crystal  symmetry  method  calculated least direct gap by G0W0 with spin-orbit coupling [eV]  calculated excess of the least direct gap over the band gap by G0W0 with spin-orbit coupling [eV]
AgZn₂InTe₄  I-4  G0W0 from r²SCAN (with r²SCAN's spin-orbit coupling added)  1.24  0.00
Sn4TeS3  Pm  G0W0 from r²SCAN (with r²SCAN's spin-orbit coupling added)  1.19  0.30
ZnIn₂SnO₆  R3  G0W0 from r²SCAN (with r²SCAN's spin-orbit coupling added)  3.36  0.05
gamma-In2Se3  P61  G0W0 from r²SCAN (with r²SCAN's spin-orbit coupling added)  2.17  0.00
ZnCN2  I-42d  G0W0 from r²SCAN (with r²SCAN's spin-orbit coupling added)  6.10  0.43
LiCaAs  Pnma  G0W0 from r²SCAN (with r²SCAN's spin-orbit coupling added)  2.36  0.02
CaSbF₅  Cmcm  G0W0 from r²SCAN (with r²SCAN's spin-orbit coupling added)  8.23  0.10
CdIn₂GeN₄  Pmn2₁  G0W0 from r²SCAN (with r²SCAN's spin-orbit coupling added)  1.35  0.00
AlTaO₄  P2/c  G0W0 from r²SCAN (with r²SCAN's spin-orbit coupling added)  6.25  0.27
rhombohedral perovskite BiAlO₃  -  G0W0 from r²SCAN (with r²SCAN's spin-orbit coupling added)  3.88  0.12
Ag₂CdSnTe₂Se₂  C2  G0W0 from r²SCAN (with r²SCAN's spin-orbit coupling added)  0.37  0.00
Cd₃Te₂Se  Cmc2₁  G0W0 from r²SCAN (with r²SCAN's spin-orbit coupling added)  1.58  0.00
BeCdSi₂P₄  I-4  G0W0 from r²SCAN (with r²SCAN's spin-orbit coupling added)  2.23  0.00
SrP₃  C2/m  G0W0 from r²SCAN (with r²SCAN's spin-orbit coupling added)  1.70  0.36
Be₂SnSiAs₄  I-4  G0W0 from r²SCAN (with r²SCAN's spin-orbit coupling added)  1.81  0.38
hexagonal GaS  -  G0W0 from r²SCAN (with r²SCAN's spin-orbit coupling added)  3.06  0.25